Calculated properties

formula	case	functional	remark	O 1s core-level binding energy (CLBE, from the surface's pre-adsorption vacuum level, aligned to one measured peak) [eV]	ΔEB(O 1s) relative to the substrate line [eV]
α-cristobalite SiO2(101) with 4.9 single silanols per nm²	O atom (in C7H11HfO2; bonded to C and Hf; accepting an H bond from O) of the adsorbed product of the step O-Hf(MeCp)2(OMe)* + H2O → O-Hf(MeCp)(OH)(OMe)* + MeCpH (earlier: Hf(MeCp)2Me(OMe) binds at O-H and loses Me as CH4), coverage 0.61 per nm²	HSE06 ΔSCF on r²SCAN+rVV10 geometries	its lab check passed, but had no case like this; the product may have lower forms	537.25	-0.70